HSE06 on r2SCAN geometries predicts that a Ga atom (bonded to 4 O at 1.81 to 1.89 Å) (the lower in coupling of 2 such) in InGaZnO4 in a low-density amorphous state at 5.24 g/cm³ (quenched structure 2, no defects) (remark: such values missed their lab check; a learned potential made the glass) has a ⁷¹Ga C_Q of -9.3 MHz.